First-principles data

formula; space group; system; functional; remark; ionization potential [eV]
(11-20)-oriented In3P2As surface; #156; 6.3 Å thick; HSE06@PBE; -; 5.48
Ag2PAs2Br; Pmn21; (100) surface, 5.6 Å film; GGA-PBE; doubtful: the cells may differ in a second way, such as a distortion that only some of them made, so their differences needn't come from the stated change; 4.91
(11-20)-oriented GaAlSbAs surface; #160; 8.3 Å thick; WC; -; 4.94
(11-20)-oriented CuPt-ordered GaP0.5As0.5 surface; #160; 4.0 Å thick; RPBE; -; 5.20